When a neutral missing N atom in tetragonal Ca₂CoPtN (No. 123) (30-atom supercell, elemental reference states) is calculated with r2SCAN+rVV10 (remark: doubtful: it includes the strain energy of another functional's geometry), the energy of formation is 3.30 eV. We ran LDA on Nb (Im-3m) and found that its density of electronic states g(E) within roughly 0.4 eV on either side of the Fermi level is 1.390 states/eV per atom. When a neutral missing Mo atom (next to 8 Mo) in tetragonal Mo₈Ru (No. 139) (27-atom simulation cell) is calculated with r2SCAN, the density of electronic states g(E) within roughly 0.4 eV on either side of the Fermi level is 0.757 states/eV per atom. We ran PBEsol on neutral B in an interstitial position in cubic K₂TiRuO₆ (No. 225) (40-atom simulation cell) and found that its density of electronic states g(E) within roughly 0.4 eV on either side of the Fermi level is 0.419 states/eV per atom. We ran r2SCAN on a (010) slab of monoclinic Zr₃Ni₂Si₄ (No. 12) (slab thickness = 7.8 Å) and found that its calculated E_g is 0.00 eV. We ran PBEsol on a (112̄0) slab of hexagonal Zr₄InGeN₂ (No. 187) (slab thickness = 6.5 Å) and found that its WF is 3.42 eV. We ran HISS on the (010) surface of Ba4Sr2Ca3 (C2/m) (4.7 Å film) (remark: doubtful: it includes the strain energy of another functional's geometry) and found that its surface energy per unit area is 0.33 J m-2. We ran HSE06 on orthorhombic BaMo₂F₈ (No. 71) (remark: not the ground state) and found that its lattice parameter a is 4.121 Å, its cell parameter along the b axis is 8.493 Å and its unit-cell parameter c is 9.486 Å.